Calculated properties

Compound; Space group; Case; Functional; Remark; Result
Cs3As5O9; P31m; -; DFT-r2SCAN; -; hole effective mass (harmonic mean over directions) 1.939 m_e
GaAl2P3; Cc; +3.6% biaxial strain in the (010) plane; DFT (LDA); -; hole effective mass (harmonic mean over directions) 0.269 m_e
AlInO3; R3c; -; DFT (LDA); -; hole effective mass (harmonic mean over directions) 2.625 m_e
SnSi7C8; Pm; +1.5% shear strain between [010] and [100]; DFT-PBEsol; -; "hole effective mass (harmonic mean over directions) 0.661 m_e; strain energy E_s 1.280 meV per atom; τ_shear 2.495 GPa"
ZrGeSi2O8; P3; at 2 GPa; GLLB-SC; doubtful; hole effective mass (harmonic mean over directions) 3.393 m_e
In6P5As; R3; -; DFT-PBE; -; hole effective mass (harmonic mean over directions) 0.086 m_e
W2S3Te; Imm2; +1% uniaxial strain along [100]; PBE+D3(BJ); -; "hole effective mass (harmonic mean over directions) 2.191 m_e; strain energy E_s 1.154 meV per atom; axial stress under uniaxial loading (tensile positive) 1.979 GPa"
silica; I4/mmm; +1.5% biaxial strain in the (001) plane; DFT-PBE; doubtful; hole effective mass (harmonic mean over directions) 1.616 m_e
BaSrHf2O6; P4/mmm; +2% uniaxial strain along [110], other dimensions held; GLLB-SC; doubtful; hole effective mass (harmonic mean over directions) 1.393 m_e
Li7NbAs4; C2/c; -; rSCAN; doubtful; hole effective mass (harmonic mean over directions) 0.977 m_e
tetragonal potassium hexafluoroantimonate; P42/mcm; at 5 GPa; WC; -; hole effective mass (harmonic mean over directions) 4.956 m_e
Cd2WMoO8; P2; +2.4% uniaxial strain along [001]; TASK; doubtful; hole effective mass (harmonic mean over directions) 1.718 m_e